{"formula": "electron-induced heterolytic cleavage CoOBr2 → CoBr2⁺ + O⁻ in the gas phase", "xc": "CCSD(T)//ωB97X-D3(BJ)", "remark": "not checked against measurements; some of this molecule's thresholds have a large triples correction; a ground state's spin is unsure", "thermochemical threshold at 0 K [eV]": 10.88}
{"formula": "gas-phase dissociative electron attachment e⁻ + BBr3(NCMe) → BBr2(NCMe) + Br⁻", "case": "NCMe: acetonitrile", "xc": "B2GP-PLYP-D3(BJ)//ωB97X-D3(BJ)", "remark": "not checked against measurements", "thermochemical threshold at 0 K [eV]": -0.27}
{"formula": "gas-phase dissociative ionization e⁻ + W(vinyl)F5 → W(vinyl)F4⁺ + F + 2 e⁻", "xc": "PBE0-D3(BJ)//ωB97X-D3(BJ)", "remark": "not checked against measurements", "thermochemical threshold at 0 K [eV]": 12.30}
{"formula": "gas-phase ion-pair formation e⁻ + Hf(OtBu)3 → Hf(OtBu)2⁺ + OtBu⁻ + e⁻", "xc": "PBE0-D3(BJ)//ωB97X-D3(BJ)", "remark": "not checked against measurements", "thermochemical threshold at 0 K [eV]": 9.01}
{"formula": "gas-phase dissociative ionization e⁻ + Ir(C4H6) → Ir⁺ + 1,3-C4H6 + 2 e⁻", "case": "ligand: butadiene", "xc": "ωB97M-V//ωB97X-D3(BJ)", "remark": "not checked against measurements; includes a large, rough spin-orbit shift; a ground state's spin is unsure", "thermochemical threshold at 0 K [eV]": 10.86}
{"formula": "gas-phase ion-pair formation e⁻ + InH(OiPr) → In(OiPr)⁺ + H⁻ + e⁻", "xc": "r²SCAN-D4//ωB97X-D3(BJ)", "remark": "not checked against measurements", "thermochemical threshold at 0 K [eV]": 8.46}
{"formula": "gas-phase ion-pair formation e⁻ + VCl3(NHMe) → VCl2(NHMe)⁺ + Cl⁻ + e⁻", "xc": "ωB97M-V//ωB97X-D3(BJ)", "remark": "not checked against measurements; the double hybrid and the other functionals disagree", "thermochemical threshold at 0 K [eV]": 8.01}
{"formula": "electron-induced heterolytic cleavage GeBr2I → GeBr2⁺ + I⁻ in the gas phase", "xc": "CCSD(T)//ωB97X-D3(BJ)", "remark": "not checked against measurements", "thermochemical threshold at 0 K [eV]": 7.53}
{"formula": "dissociative ionization of gaseous Y(NH2)2 by electron impact to give Y(NH2) + NH2⁺ + 2 e⁻", "xc": "PBE0-D3(BJ)//ωB97X-D3(BJ)", "remark": "not checked against measurements", "thermochemical threshold at 0 K [eV]": 14.86}
{"formula": "gas-phase dissociative electron attachment e⁻ + SiEt(NMe2) → Si(NMe2)⁻ + C2H5", "xc": "B2GP-PLYP-D3(BJ)//ωB97X-D3(BJ)", "remark": "not checked against measurements; a ground state's spin is unsure", "thermochemical threshold at 0 K [eV]": 2.72}
{"formula": "the gas-phase dissociative ionization e⁻ + SiMe2(OSiMe3)2 → SiMe2(OSiMe3)⁺ + OSiMe3 + 2 e⁻", "case": "parent molecule: octamethyltrisiloxane", "xc": "B2GP-PLYP-D3(BJ)//ωB97X-D3(BJ)", "remark": "not checked against measurements", "thermochemical threshold at 0 K [eV]": 11.83}
{"formula": "gas-phase dissociative ionization e⁻ + PMe2(OSiMe3) → PMe2 + OSiMe3⁺ (rearranged) + 2 e⁻", "xc": "r²SCAN-D4//ωB97X-D3(BJ)", "remark": "not checked against measurements", "thermochemical threshold at 0 K [eV]": 10.14}
{"formula": "dissociative ionization of gaseous Co(SiCl3)(CO)3 to Co(SiCl3)(CO)2⁺ + CO + 2e⁻ by electron impact", "xc": "r²SCAN-D4//ωB97X-D3(BJ)", "remark": "not checked against measurements; the double hybrid and the other functionals disagree", "thermochemical threshold at 0 K [eV]": 9.27}
{"formula": "gas-phase reaction e + Co(NO) → NO⁺ + Co + 2e", "xc": "CCSD(T)//ωB97X-D3(BJ)", "remark": "not checked against measurements; a ground state's spin is unsure; lacks the spin-orbit correction", "thermochemical threshold at 0 K [eV]": 10.49}
{"formula": "the gas-phase dissociative ionization e⁻ + InF(NH2)2 → In(NH2)2 + F⁺ + 2 e⁻", "xc": "CCSD(T)//ωB97X-D3(BJ)", "remark": "not checked against measurements", "thermochemical threshold at 0 K [eV]": 22.28}
{"formula": "Cl⁺ fragment ion production via e⁻ + SiCl3(OH) → SiCl2(OH) + Cl⁺ + 2e⁻ in the gas phase", "xc": "CCSD(T)//ωB97X-D3(BJ)", "remark": "not checked against measurements", "thermochemical threshold at 0 K [eV]": 17.71}